Formula; Case; Functional; Length of the newly formed Ge–H bond in the product [Å]
Br-terminated Ge(100)-(2×1) (one Br per dimer atom); etch step H(g) → H (on the site's neighbour Ge), with the surface's Ge-Ge parted (the first reaction of H• near the Ge-Ge back bond of (*Ge)2(*GeBr)GeBr), simulation box with 1.28 nm² in-plane area; r2SCAN+rVV10; 1.55